HfZrNbN$_3$ [I4mm] by revPBE -> electronic density of states near the Fermi level (within about 0.2 eV) 0.359 states/eV per atom
PtPdIr2Si4 [Pm] by LAK -> electronic density of states near the Fermi level (within about 0.2 eV) 0.132 states/eV per atom
CoPt2NiSi2 [R-3m] by DFT (PBE) -> electronic density of states near the Fermi level (within about 0.2 eV) 0.683 states/eV per atom, electron spin polarization in an energy window around E$_F$ -51.99 %, largest atomic spin magnetic moment 1.573 μB
RuTaAg2 [Imm2], at 3 GPa by DFT (PBEsol) -> electronic density of states near the Fermi level (within about 0.2 eV) 0.526 states/eV per atom, mean Fermi velocity ⟨v$_F$⟩ 3.933 10⁵ m/s
NbMoSe$_3$Te [P3m1] by DFT-LDA -> electronic density of states near the Fermi level (within about 0.2 eV) 0.610 states/eV per atom
ordered TaS$_{0.5}$Se$_{1.5}$ [P3m1] by r2SCAN meta-GGA -> electronic density of states near the Fermi level (within about 0.2 eV) 0.733 states/eV per atom
Co$_4$ZnGe$_3$ [R3] by optB88-vdW -> electronic density of states near the Fermi level (within about 0.2 eV) 0.610 states/eV per atom, electron spin polarization in an energy window around E$_F$ -37.53 %, largest atomic spin magnetic moment 0.541 μB
Sr2HfMnO6 [P4/mmm], -2% uniaxial strain along [001] by DFT (PBE) (remark: not the ground state; doubtful) -> electronic density of states near the Fermi level (within about 0.2 eV) 0.164 states/eV per atom, electron spin polarization in an energy window around E$_F$ 83.71 %